Relaxed structures from a DFT study of Ge on Si's site at the C core of the 90° Shockley partial in SiC (F-43m)

They can include metastable forms and reference structures, such as a clean host or a free molecule. Learned potentials proposed many of the starting structures, and made any amorphous part.

The defect in the perfect supercell (C288GeSi287), relaxed in r2SCAN:
576
Lattice="16.0065 -15.0911 0 16.0065 15.0911 0 0 0 12.3218" pbc="T T T"
C 16.007 -13.205 0
Si 17.785 -12.576 0
C 12.449 -10.688 0
C 17.784 -10.69 0
Si 14.228 -10.06 0
Si 19.562 -10.062 0
C 8.892 -8.173 0
C 14.227 -8.174 0
C 19.56 -8.176 0.001
Si 10.671 -7.545 0
Si 16.005 -7.546 0
Si 21.338 -7.548 0.001
C 10.671 -5.659 0
C 16.005 -5.659 0
C 21.33 -5.66 0.004
Si 7.114 -5.03 0
Si 12.449 -5.03 0
Si 17.783 -5.031 0.001
Si 23.105 -5.032 0.006
C 7.114 -3.144 0
C 12.45 -3.144 0
C 17.784 -3.144 0
C 23.12 -3.144 0
C 28.457 -3.144 0
Si 3.558 -2.515 0
Si 8.893 -2.515 0
Si 14.228 -2.516 0
Si 19.563 -2.515 0
Si 24.895 -2.5 0.006
C 3.558 -0.629 0
C 8.893 -0.629 0
C 14.228 -0.63 0
C 19.563 -0.629 0
C 24.896 -0.617 0.004
C 30.235 -0.628 0
Si 0.001 0 0
Si 5.336 0 0
Si 10.671 -0.001 0
Si 16.007 0 0
Si 21.342 0.001 0
Si 26.678 0.005 0.001
C 5.335 1.886 0
C 10.672 1.885 0
C 16.007 1.886 0
C 21.342 1.887 0
C 26.678 1.89 0.001
Si 7.114 2.514 0
Si 12.45 2.514 0
Si 17.785 2.515 0
Si 23.12 2.518 0.001
Si 28.456 2.517 0
C 7.114 4.4 0
C 12.451 4.4 0
C 17.786 4.401 0
C 23.12 4.403 0
Si 8.893 5.029 0
Si 14.229 5.029 0
Si 19.564 5.031 0
Si 24.899 5.032 0
C 8.893 6.916 0
C 14.229 6.916 0
C 19.564 6.917 0
Si 10.677 7.534 0.01
Si 16.008 7.545 0
Si 21.342 7.546 0
C 16.009 9.432 0
C 21.343 9.432 0
Si 12.463 10.059 0.01
Si 17.787 10.061 0
C 17.786 11.947 0
Si 14.229 12.576 0
C 10.704 9.408 0.056
Si 15.117 -12.576 1.54
C 15.117 -10.69 1.54
C 20.452 -10.69 1.54
Si 11.56 -10.06 1.54
Si 16.895 -10.061 1.54
C 11.56 -8.174 1.54
C 16.894 -8.175 1.541
C 22.231 -8.175 1.54
Si 8.003 -7.545 1.54
Si 13.338 -7.545 1.54
Si 18.672 -7.546 1.541
C 8.003 -5.659 1.54
C 13.338 -5.659 1.54
C 18.67 -5.66 1.542
C 24.009 -5.659 1.54
Si 9.782 -5.03 1.54
Si 15.116 -5.031 1.54
Si 20.446 -5.031 1.543
C 4.447 -3.144 1.54
C 9.782 -3.144 1.54
C 15.117 -3.144 1.54
C 20.451 -3.144 1.541
C 25.788 -3.144 1.54
Si 6.225 -2.515 1.54
Si 11.56 -2.516 1.54
Si 16.895 -2.515 1.54
Si 22.23 -2.514 1.541
Si 27.567 -2.515 1.54
C 0.89 -0.629 1.54
C 6.225 -0.629 1.54
C 11.561 -0.629 1.54
C 16.896 -0.629 1.54
C 22.23 -0.628 1.541
C 27.567 -0.628 1.54
Si 2.668 0 1.54
Si 8.004 0 1.54
Si 13.339 -0.001 1.54
Si 18.674 0 1.54
Si 24.008 0.006 1.543
Si 29.346 0 1.54
C 2.668 1.886 1.54
C 8.004 1.886 1.54
C 13.34 1.885 1.54
C 18.674 1.886 1.54
C 24.008 1.891 1.542
C 29.345 1.887 1.54
Si 4.446 2.515 1.54
Si 9.782 2.514 1.54
Si 15.118 2.514 1.54
Si 20.453 2.516 1.54
Si 25.788 2.517 1.541
C 9.783 4.4 1.541
C 15.118 4.401 1.54
C 20.453 4.402 1.54
C 25.788 4.403 1.541
Si 6.225 5.03 1.54
Si 11.563 5.025 1.543
Si 16.897 5.03 1.54
Si 22.231 5.032 1.54
C 11.566 6.907 1.547
C 16.897 6.916 1.54
C 22.231 6.918 1.54
Si 8.003 7.545 1.54
Si 13.342 7.543 1.543
Si 18.675 7.546 1.54
C 13.35 9.43 1.547
C 18.676 9.432 1.54
Si 15.124 10.06 1.543
Si 20.454 10.061 1.54
C 15.119 11.947 1.541
Si 16.897 12.576 1.54
Si 25.791 -5.032 1.555
C 16.007 -13.205 3.081
Si 17.785 -12.576 3.081
C 12.449 -10.689 3.081
C 17.785 -10.69 3.081
Si 14.227 -10.061 3.081
Si 19.563 -10.061 3.081
C 8.892 -8.174 3.081
C 14.227 -8.174 3.081
C 19.563 -8.175 3.081
Si 10.671 -7.545 3.081
Si 16.005 -7.546 3.081
Si 21.341 -7.546 3.081
C 10.671 -5.659 3.081
C 16.005 -5.659 3.081
C 21.34 -5.659 3.081
Si 7.115 -5.03 3.08
Si 12.449 -5.03 3.081
Si 17.782 -5.03 3.081
Si 23.119 -5.03 3.081
C 7.114 -3.144 3.081
C 12.449 -3.144 3.08
C 17.784 -3.144 3.081
C 23.12 -3.143 3.081
C 28.457 -3.144 3.081
Si 3.558 -2.515 3.081
Si 8.893 -2.515 3.081
Si 14.228 -2.516 3.08
Si 19.562 -2.515 3.081
Si 24.898 -2.514 3.081
C 3.558 -0.629 3.081
C 8.893 -0.629 3.081
C 14.228 -0.63 3.08
C 19.563 -0.628 3.081
C 24.898 -0.627 3.081
C 30.235 -0.629 3.081
Si 0 0 3.081
Si 5.336 0 3.081
Si 10.671 -0.001 3.081
Si 16.007 -0.001 3.08
Si 21.341 0.001 3.081
Si 26.677 0.001 3.081
C 5.336 1.886 3.081
C 10.672 1.885 3.081
C 16.007 1.886 3.08
C 21.341 1.887 3.081
C 26.677 1.887 3.081
Si 7.114 2.515 3.081
Si 12.451 2.512 3.081
Si 17.785 2.515 3.08
Si 23.119 2.518 3.081
Si 28.456 2.515 3.081
C 7.114 4.401 3.081
C 12.452 4.397 3.082
C 17.786 4.401 3.08
C 23.12 4.404 3.081
Si 8.893 5.03 3.081
Si 14.23 5.028 3.081
Si 19.564 5.031 3.08
Si 24.898 5.032 3.081
C 8.893 6.916 3.081
C 14.232 6.914 3.082
C 19.564 6.917 3.08
Si 10.673 7.543 3.083
Si 16.009 7.545 3.081
Si 21.343 7.546 3.08
C 10.674 9.43 3.088
C 16.012 9.431 3.082
C 21.343 9.432 3.08
Si 12.453 10.06 3.083
Si 17.788 10.061 3.081
C 17.787 11.947 3.081
Si 14.229 12.576 3.081
Si 15.117 -12.576 4.621
C 15.117 -10.69 4.621
C 20.453 -10.69 4.621
Si 11.56 -10.06 4.621
Si 16.895 -10.061 4.621
C 11.56 -8.174 4.621
C 16.895 -8.175 4.621
C 22.231 -8.174 4.621
Si 8.003 -7.545 4.621
Si 13.338 -7.546 4.621
Si 18.673 -7.546 4.621
C 8.003 -5.659 4.621
C 13.338 -5.659 4.621
C 18.673 -5.659 4.621
C 24.009 -5.659 4.621
Si 9.782 -5.03 4.621
Si 15.115 -5.031 4.621
Si 20.451 -5.03 4.621
Si 25.789 -5.031 4.621
C 4.447 -3.144 4.621
C 9.782 -3.144 4.621
C 15.117 -3.144 4.621
C 20.452 -3.144 4.621
C 25.788 -3.144 4.621
Si 6.226 -2.515 4.621
Si 11.56 -2.516 4.621
Si 16.895 -2.515 4.621
Si 22.23 -2.515 4.621
Si 27.567 -2.515 4.621
C 0.89 -0.629 4.621
C 6.225 -0.629 4.621
C 11.561 -0.63 4.621
C 16.895 -0.629 4.621
C 22.23 -0.628 4.621
C 27.567 -0.629 4.621
Si 2.668 0 4.621
Si 8.004 0 4.621
Si 13.339 -0.002 4.621
Si 18.674 0 4.621
Si 24.009 0.001 4.621
Si 29.345 0 4.621
C 2.668 1.886 4.621
C 8.004 1.886 4.621
C 13.34 1.883 4.621
C 18.674 1.886 4.621
C 24.009 1.888 4.621
C 29.345 1.887 4.621
Si 4.447 2.515 4.621
Si 9.783 2.514 4.621
Si 15.118 2.514 4.621
Si 20.452 2.516 4.621
Si 25.788 2.516 4.621
C 9.783 4.401 4.621
C 15.119 4.4 4.621
C 20.453 4.402 4.621
C 25.788 4.402 4.621
Si 6.225 5.03 4.621
Si 11.562 5.027 4.621
Si 16.897 5.029 4.621
Si 22.231 5.032 4.621
C 11.563 6.914 4.621
C 16.898 6.916 4.621
C 22.231 6.918 4.621
Si 8.003 7.545 4.621
Si 13.341 7.544 4.621
Si 18.676 7.545 4.621
C 13.343 9.431 4.621
C 18.678 9.432 4.621
Si 15.121 10.06 4.621
Si 20.455 10.061 4.621
C 15.119 11.947 4.621
Si 16.897 12.576 4.621
C 16.007 -13.205 6.161
Si 17.785 -12.576 6.161
C 12.449 -10.689 6.161
C 17.785 -10.69 6.161
Si 14.227 -10.061 6.161
Si 19.563 -10.061 6.161
C 8.892 -8.173 6.161
C 14.227 -8.174 6.161
C 19.563 -8.175 6.161
Si 10.671 -7.545 6.161
Si 16.005 -7.546 6.161
Si 21.341 -7.546 6.161
C 10.671 -5.659 6.161
C 16.005 -5.659 6.16
C 21.34 -5.659 6.161
Si 7.115 -5.03 6.161
Si 12.449 -5.03 6.161
Si 17.782 -5.03 6.16
Si 23.119 -5.03 6.161
C 7.114 -3.144 6.161
C 12.449 -3.144 6.161
C 17.784 -3.144 6.161
C 23.12 -3.143 6.161
C 28.457 -3.145 6.161
Si 3.558 -2.515 6.161
Si 8.893 -2.515 6.161
Si 14.228 -2.516 6.161
Si 19.562 -2.515 6.161
Si 24.898 -2.514 6.161
C 3.558 -0.629 6.161
C 8.893 -0.629 6.161
C 14.228 -0.63 6.161
C 19.563 -0.628 6.161
C 24.898 -0.627 6.161
C 30.235 -0.629 6.161
Si 0 0 6.161
Si 5.336 0 6.161
Si 10.671 -0.001 6.161
Si 16.007 -0.001 6.161
Si 21.341 0.001 6.161
Si 26.677 0.001 6.161
C 5.336 1.886 6.161
C 10.672 1.885 6.161
C 16.007 1.886 6.161
C 21.341 1.887 6.161
C 26.677 1.887 6.161
Si 7.114 2.515 6.161
Si 12.451 2.512 6.16
Si 17.785 2.515 6.161
Si 23.119 2.518 6.16
Si 28.456 2.516 6.161
C 7.114 4.401 6.161
C 12.452 4.397 6.16
C 17.786 4.401 6.161
C 23.12 4.404 6.16
Si 8.893 5.03 6.161
Si 14.23 5.028 6.16
Si 19.564 5.031 6.161
Si 24.898 5.032 6.161
C 8.893 6.916 6.161
C 14.232 6.914 6.16
C 19.564 6.917 6.161
Si 10.673 7.543 6.159
Si 16.009 7.545 6.16
Si 21.343 7.546 6.161
C 10.674 9.43 6.153
C 16.012 9.431 6.16
C 21.343 9.432 6.161
Si 12.453 10.06 6.159
Si 17.788 10.061 6.16
C 17.787 11.947 6.161
Si 14.229 12.576 6.161
Si 15.117 -12.576 7.701
C 15.117 -10.69 7.701
C 20.452 -10.69 7.701
Si 11.56 -10.06 7.701
Si 16.895 -10.061 7.701
C 11.56 -8.174 7.701
C 16.894 -8.175 7.701
C 22.231 -8.175 7.701
Si 8.003 -7.545 7.701
Si 13.338 -7.545 7.701
Si 18.672 -7.546 7.701
C 8.003 -5.659 7.701
C 13.338 -5.659 7.701
C 18.67 -5.66 7.7
C 24.009 -5.659 7.702
Si 9.782 -5.03 7.701
Si 15.116 -5.031 7.701
Si 20.446 -5.031 7.699
Si 25.791 -5.032 7.687
C 4.447 -3.144 7.701
C 9.782 -3.144 7.701
C 15.117 -3.144 7.701
C 20.451 -3.144 7.701
C 25.788 -3.144 7.702
Si 6.225 -2.515 7.701
Si 11.56 -2.516 7.701
Si 16.895 -2.515 7.701
Si 22.23 -2.514 7.701
Si 27.567 -2.515 7.701
C 0.89 -0.629 7.701
C 6.225 -0.629 7.701
C 11.561 -0.629 7.701
C 16.896 -0.629 7.701
C 22.23 -0.628 7.701
C 27.567 -0.628 7.701
Si 2.668 0 7.701
Si 8.004 0 7.701
Si 13.339 -0.001 7.701
Si 18.674 0 7.701
Si 24.008 0.006 7.699
Si 29.346 0 7.701
C 2.668 1.886 7.701
C 8.004 1.886 7.701
C 13.34 1.885 7.701
C 18.674 1.886 7.701
C 24.008 1.891 7.7
C 29.345 1.887 7.701
Si 4.446 2.515 7.701
Si 9.782 2.514 7.701
Si 15.118 2.514 7.701
Si 20.453 2.516 7.701
Si 25.788 2.517 7.701
C 9.783 4.4 7.701
C 15.118 4.401 7.701
C 20.453 4.402 7.701
C 25.788 4.403 7.701
Si 6.225 5.03 7.701
Si 11.563 5.025 7.698
Si 16.897 5.03 7.701
Si 22.231 5.032 7.701
C 11.566 6.907 7.695
C 16.897 6.916 7.701
C 22.231 6.918 7.701
Si 8.003 7.545 7.701
Si 13.342 7.543 7.699
Si 18.675 7.546 7.701
C 13.35 9.43 7.695
C 18.676 9.432 7.701
Si 15.124 10.06 7.698
Si 20.454 10.061 7.701
C 15.119 11.947 7.701
Si 16.897 12.576 7.701
C 16.007 -13.205 9.241
Si 17.785 -12.576 9.241
C 12.449 -10.688 9.241
C 17.784 -10.69 9.241
Si 14.228 -10.06 9.241
Si 19.562 -10.062 9.241
C 8.892 -8.173 9.242
C 14.227 -8.174 9.241
C 19.56 -8.176 9.241
Si 10.671 -7.545 9.242
Si 16.005 -7.546 9.241
Si 21.338 -7.547 9.241
C 10.671 -5.659 9.242
C 16.005 -5.659 9.241
C 21.33 -5.66 9.237
Si 7.114 -5.03 9.242
Si 12.449 -5.03 9.242
Si 17.783 -5.031 9.241
Si 23.105 -5.032 9.236
C 7.114 -3.144 9.242
C 12.45 -3.144 9.242
C 17.784 -3.144 9.241
C 23.12 -3.144 9.241
C 28.457 -3.144 9.242
Si 3.558 -2.515 9.242
Si 8.893 -2.515 9.242
Si 14.228 -2.516 9.242
Si 19.563 -2.515 9.241
Si 24.895 -2.5 9.236
C 3.557 -0.629 9.242
C 8.893 -0.629 9.242
C 14.228 -0.63 9.242
C 19.563 -0.629 9.242
C 24.896 -0.617 9.237
C 30.235 -0.628 9.242
Si 0.001 0 9.241
Si 5.336 0 9.241
Si 10.671 -0.001 9.242
Si 16.007 0 9.242
Si 21.342 0.001 9.241
Si 26.678 0.005 9.241
C 5.335 1.886 9.242
C 10.671 1.885 9.241
C 16.007 1.886 9.242
C 21.342 1.887 9.241
C 26.678 1.89 9.241
Si 7.114 2.514 9.241
Si 12.45 2.514 9.242
Si 17.785 2.515 9.242
Si 23.12 2.518 9.241
Si 28.456 2.517 9.241
C 7.114 4.4 9.242
C 12.451 4.4 9.241
C 17.786 4.401 9.242
C 23.12 4.403 9.241
Si 8.893 5.029 9.241
Si 14.229 5.029 9.241
Si 19.564 5.031 9.242
Si 24.899 5.032 9.241
C 8.893 6.916 9.242
C 14.229 6.916 9.241
C 19.564 6.917 9.242
Si 10.677 7.534 9.232
Si 16.008 7.545 9.241
Si 21.342 7.546 9.242
C 10.704 9.408 9.186
C 16.009 9.432 9.241
C 21.343 9.432 9.242
Si 12.463 10.059 9.232
Si 17.787 10.061 9.242
C 17.786 11.947 9.242
Si 14.229 12.576 9.241
Si 15.118 -12.574 10.782
C 15.117 -10.688 10.782
C 20.45 -10.693 10.782
Si 11.56 -10.06 10.782
Si 16.895 -10.061 10.782
C 11.56 -8.174 10.782
C 16.894 -8.175 10.782
C 22.222 -8.183 10.782
Si 8.003 -7.545 10.782
Si 13.338 -7.545 10.782
Si 18.672 -7.546 10.782
C 8.003 -5.659 10.782
C 13.338 -5.659 10.782
C 18.671 -5.66 10.782
C 23.944 -5.683 10.782
Si 9.782 -5.03 10.782
Si 15.116 -5.031 10.782
Si 20.448 -5.031 10.782
Ge 25.788 -5.03 10.782
C 4.447 -3.144 10.782
C 9.782 -3.144 10.782
C 15.117 -3.144 10.782
C 20.452 -3.144 10.782
C 25.788 -3.074 10.782
Si 6.225 -2.515 10.782
Si 11.56 -2.516 10.782
Si 16.895 -2.516 10.782
Si 22.231 -2.515 10.782
Si 27.574 -2.5 10.782
C 0.89 -0.629 10.782
C 6.225 -0.629 10.782
C 11.561 -0.629 10.782
C 16.896 -0.629 10.782
C 22.231 -0.628 10.782
C 27.572 -0.617 10.782
Si 2.668 -0.001 10.782
Si 8.004 0 10.782
Si 13.339 -0.001 10.782
Si 18.674 0 10.782
Si 24.009 0.005 10.782
Si 29.349 0.006 10.782
C 2.667 1.885 10.782
C 8.004 1.886 10.782
C 13.339 1.885 10.782
C 18.674 1.886 10.782
C 24.009 1.89 10.782
C 29.347 1.89 10.782
Si 4.445 2.513 10.782
Si 9.782 2.514 10.782
Si 15.118 2.514 10.782
Si 20.453 2.516 10.782
Si 25.788 2.518 10.782
C 9.782 4.4 10.782
C 15.118 4.401 10.782
C 20.453 4.402 10.782
C 25.788 4.404 10.782
Si 6.221 5.025 10.782
Si 11.561 5.029 10.782
Si 16.896 5.03 10.782
Si 22.231 5.032 10.782
C 11.561 6.916 10.782
C 16.897 6.916 10.782
C 22.231 6.918 10.782
Si 7.991 7.534 10.782
Si 13.34 7.545 10.782
Si 18.675 7.546 10.782
C 13.34 9.432 10.782
C 18.676 9.432 10.782
Si 15.119 10.061 10.782
Si 20.454 10.061 10.782
C 15.118 11.947 10.782
Si 16.897 12.576 10.782
